Simulation summary

We ran HSE06 hybrid DFT on Al on Sn's site next to In on Sn's site in rutile SnO2 (P42/mnm) (charge -1, spin 1/2, about Cs symmetry, nucleus: Sn with 6 O at 2.01 to 2.18 Å, 2.18 Å from the atom with the most spin) (remark: the isotropic part lacks core polarization) and found that its tin-119 hyperfine tensor eigenvalue with the smallest absolute value is 121 MHz, its principal ¹¹⁹Sn hyperfine coupling constant of intermediate magnitude is 125 MHz and its largest-magnitude ¹¹⁹Sn A-tensor principal component is 144 MHz.